| crystal | symmetry | functional | result |
|---|---|---|---|
| GeMn2Zn | P4/mmm, no. 123 | r2SCAN | mean Bader charge (Mn) 0.44 e; mean Bader charge (Zn) -0.11 e; mean Bader charge (Ge) -0.76 e |
| As2InK2 | C2/m, no. 12 | r2SCAN+rVV10 | mean Bader charge (K) 0.75 e; mean Bader charge (In) 0.60 e; mean Bader charge (As) -1.05 e |
| BeI4KTl | P21/m, no. 11 | r2SCAN+rVV10 | mean Bader charge (K) 0.84 e; mean Bader charge (Tl) 0.66 e; mean Bader charge (Be) 1.62 e; mean Bader charge (I) -0.78 e |
| Al2Ni2Zn | P-3m1, no. 164 | r2SCAN | mean Bader charge (Ni) -1.77 e; mean Bader charge (Zn) 0.14 e; mean Bader charge (Al) 1.70 e |
| AuBi2Y | I4/mmm, no. 139 | r2SCAN+rVV10 | mean Bader charge (Y) 1.68 e; mean Bader charge (Au) -0.85 e; mean Bader charge (Bi) -0.42 e |
| Li8O6Ta | P-1, no. 2 | r2SCAN | mean Bader charge (Li) 0.88 e; mean Bader charge (Ta) 2.49 e; mean Bader charge (O) -1.58 e |
| Ir5Nb4W | P4/mmm, no. 123 | r2SCAN | mean Bader charge (Nb) 1.20 e; mean Bader charge (W) 0.97 e; mean Bader charge (Ir) -1.16 e |
| AlCu2La5 | I4/mcm, no. 140 | r2SCAN | mean Bader charge (La) 0.88 e; mean Bader charge (Cu) -1.36 e; mean Bader charge (Al) -1.69 e |
| LaPd7P2 | I4/mmm | r2SCAN | mean Bader charge (La) 1.48 e; mean Bader charge (Pd) -0.20 e; mean Bader charge (P) -0.03 e |
| In2SbSnTe4 | P2/m, no. 10 | r2SCAN+rVV10 | mean Bader charge (In) 0.61 e; mean Bader charge (Sn) 0.67 e; mean Bader charge (Sb) 0.52 e; mean Bader charge (Te) -0.60 e |
| xenotime-type LaO4P | - | r2SCAN | mean Bader charge (La) 2.30 e; mean Bader charge (P) 3.87 e; mean Bader charge (O) -1.54 e |
| I2S2Ta | P-1, no. 2 | r2SCAN+rVV10 | mean Bader charge (Ta) 1.73 e; mean Bader charge (S) -0.41 e; mean Bader charge (I) -0.45 e |
| Sr3LaBiCu2HgO10 | P1 | r2SCAN+U | mean Bader charge (Sr) 1.61 e; mean Bader charge (La) 2.14 e; mean Bader charge (Bi) 2.26 e; mean Bader charge (Cu) 1.18 e; mean Bader charge (Hg) 0.81 e; mean Bader charge (O) -1.24 e |
| Ca3Ga3Ru | C2/m, no. 12 | r2SCAN | mean Bader charge (Ca) 1.34 e; mean Bader charge (Ru) -1.15 e; mean Bader charge (Ga) -0.96 e |
| Ag3S8Sc3Ti | R-3m, no. 166 | r2SCAN | mean Bader charge (Ag) 0.55 e; mean Bader charge (Sc) 1.87 e; mean Bader charge (Ti) 1.92 e; mean Bader charge (S) -1.15 e |
| K6Na15Tl18H | Pm-3 | r2SCAN | mean Bader charge (K) 0.71 e; mean Bader charge (Na) 0.75 e; mean Bader charge (Tl) -0.85 e; mean Bader charge (H) -0.31 e |
| Br9Cu2K3Pd | P-3m1, no. 164 | r2SCAN+U+rVV10 | mean Bader charge (K) 0.88 e; mean Bader charge (Cu) 0.68 e; mean Bader charge (Pd) 0.61 e; mean Bader charge (Br) -0.51 e |
| Au3Gd3InMg2 | Amm2, no. 38 | r2SCAN | mean Bader charge (Gd) 1.52 e; mean Bader charge (Mg) 1.43 e; mean Bader charge (Au) -2.37 e; mean Bader charge (In) -0.31 e |
| Ba2BiTaO6 | R-3 | r2SCAN | mean Bader charge (Ba) 1.59 e; mean Bader charge (Bi) 1.94 e; mean Bader charge (Ta) 2.98 e; mean Bader charge (O) -1.35 e |
| Cd4CsSb3 | P4/mmm, no. 123 | r2SCAN+rVV10 | mean Bader charge (Cs) 0.76 e; mean Bader charge (Cd) 0.35 e; mean Bader charge (Sb) -0.72 e |
| C2CuSTi4 | P-6m2, no. 187 | r2SCAN | mean Bader charge (Ti) 1.58 e; mean Bader charge (Cu) -0.97 e; mean Bader charge (C) -2.04 e; mean Bader charge (S) -1.29 e |
| BaCu3Sb2 | C2/m, no. 12 | r2SCAN | mean Bader charge (Ba) 1.27 e; mean Bader charge (Cu) 0.00 e; mean Bader charge (Sb) -0.63 e |
| Co2FeNSn | P4/mmm, no. 123 | r2SCAN | mean Bader charge (Fe) 0.63 e; mean Bader charge (Co) 0.26 e; mean Bader charge (Sn) 0.24 e; mean Bader charge (N) -1.37 e |
| Mg2RhGeSi | C2/m | r2SCAN | mean Bader charge (Mg) 1.61 e; mean Bader charge (Rh) -1.70 e; mean Bader charge (Ge) -1.55 e; mean Bader charge (Si) 0.03 e |
| AuCsSe3 | C2/c, no. 15 | r2SCAN+rVV10 | mean Bader charge (Cs) 0.82 e; mean Bader charge (Au) -0.08 e; mean Bader charge (Se) -0.25 e |
| As8Au3O10Sm10 | I4/m, no. 87 | r2SCAN | mean Bader charge (Sm) 2.06 e; mean Bader charge (Au) -0.53 e; mean Bader charge (As) -0.62 e; mean Bader charge (O) -1.40 e |
| IrGa | P213 | r2SCAN | mean Bader charge (Ir) -0.77 e; mean Bader charge (Ga) 0.77 e |
| GeLiNd | P-62m, no. 189 | r2SCAN | mean Bader charge (Li) 0.85 e; mean Bader charge (Nd) 1.40 e; mean Bader charge (Ge) -2.24 e |
| Co10CrGe5Ti4 | R-3m, no. 166 | r2SCAN | mean Bader charge (Ti) 1.36 e; mean Bader charge (Cr) 0.77 e; mean Bader charge (Co) -0.45 e; mean Bader charge (Ge) -0.34 e |
| C19H15NO2 | P-1, no. 2 | r2SCAN+rVV10 | mean Bader charge (C) 0.12 e; mean Bader charge (H) 0.10 e; mean Bader charge (O) -1.24 e; mean Bader charge (N) -1.31 e |
| Co3(P2O7)2 | P21/c | r2SCAN+U | mean Bader charge (Co) 1.73 e; mean Bader charge (P) 3.88 e; mean Bader charge (O) -1.48 e |
| Mg2RuSi2 | C2/m | r2SCAN | mean Bader charge (Mg) 1.59 e; mean Bader charge (Ru) -1.74 e; mean Bader charge (Si) -0.72 e |